First-principles data

* reaction AlH(acac)* → AlH* + acac* on Al/Cu-terminated η2-CuAl(001) (axes b < c < a), acac: acetylacetonate: rev-vdW-DF2 (remark: a much lower path may exist; DFT didn't follow the whole path) Al-O bond length in the transition state (breaking bond) 2.88 Å, absolute value of the transition-state imaginary frequency, frozen slab 100 cm⁻¹, net charge on the adsorbate at the saddle point (Bader partitioning) -1.45 e, zero-point vibrational energy correction to the forward reaction barrier -0.03 eV
* reaction Al(acac)I* → AlI* + acac* on Al/Cu-terminated θ-CuAl2(101), acac: acetylacetonate: rev-vdW-DF2 Al-O bond length in the transition state (breaking bond) 2.61 Å, absolute value of the transition-state imaginary frequency, frozen slab 103 cm⁻¹, net charge on the adsorbate at the saddle point (Bader partitioning) -0.75 e, zero-point vibrational energy correction to the forward reaction barrier -0.04 eV